monoclinic ordered W0.75Mo0.25N (Cm, no. 8), neutral W vacancy (site 2 of 3), 24-atom simulation cell by PBE → mean density of states in a window of roughly ±0.4 eV centred on E_F 0.421 states/eV per atom